According to PET-OMat-S (machine-learned potential), Mg2CdAs2O8 (P-1) has a volume per atom of 13.5 Å3/atom.
According to TPSS, tetragonal MnCrV4 (P4/mmm) has a N(E) within ~0.2 eV of E_F of 0.850 states/eV per atom.
At the r2SCAN meta-GGA level, tetragonal PdGe3P4 (I-42m) shows an enthalpy of formation of -0.12 eV/atom.
At the MACE-MPA-0 (machine-learned potential) level, cubic ordered Ta0.5Nb0.5Co2 (F-43m) shows a polycrystalline longitudinal elastic wave velocity v_l of 5.574 km s⁻¹, a transverse wave speed c_T in a polycrystalline solid of 2.643 km s⁻¹ and a Debye temperature from elastic wave velocities of 378.7 K.
According to r2SCAN meta-GGA, tetragonal PdCu5 (P4/mmm) has a volume per atom of 12.1 Å3/atom.
At the rev-vdW-DF2 level, trigonal CrTiZr2S8 (P-3m1) shows a N(E) within ~0.4 eV of E_F of 0.328 states/eV per atom, a spin polarization near E_F of 46.42 % and a max. atomic spin moment m_s of 2.480 μB.
According to DFT (PBEsol), cubic CuZn3S4 (P-43m) (ε_[111] = +3%, uniaxial) has a volume per atom of 18.8 Å3/atom.
At the vdW-DF3-opt2 level, monoclinic ZrSc4O (C2/c) shows a N(E) within ~0.4 eV of E_F of 1.180 states/eV per atom.
According to DFT (PBEsol), Sr4Ni3Sb (Pmm2) (remark: without LO-TO splitting) has a top zone-centre optical mode of 268 cm⁻¹.
According to vdW-DF-C09, tetragonal PbBaTe2 (P4/mmm) has a K_0 of 35 GPa.
According to r2SCAN meta-GGA, Li12As2BiP (Imm2) (remark: doubtful) has an orientationally averaged effective hole mass (harmonic average) of 0.429 m0.
According to r2SCAN meta-GGA, monoclinic TiMg8Si3O16 (Pm) has an enthalpy of formation of -3.12 eV/atom.
At the PBEsol+SOC level, orthorhombic PtCoRhTa (Pmmm) shows a N(E) within ~0.2 eV of E_F of 0.540 states/eV per atom, a max. atomic spin moment m_s of 0.665 μB and a largest absolute orbital contribution to an atom's magnetic moment of 0.018 μB.
According to M08-SO, monoclinic C2H6Cd (P2_1/c) (at 0.5 GPa) has a theoretical direct band gap of 6.825 eV.
At the SCAN level, tetragonal Cu3AgMo2Ta2 (P4mm) shows a N(E) within ~0.2 eV of E_F of 0.780 states/eV per atom.
According to r2SCAN meta-GGA, scheelite-type GdAsO4 has a volume per atom of 12.1 Å3/atom.